Calculated properties

F interstitial at the Σ3 (112)[1-10] symmetric tilt grain boundary in CsCl-type NiAl, areal solute density 1/0.80 nm⁻²; DFT-r2SCAN (remark: not checked against measurements); ΔE_seg for the preferred segregation site, vs an interstitial site in bulk NiAl (<0 = bound): -0.85 eV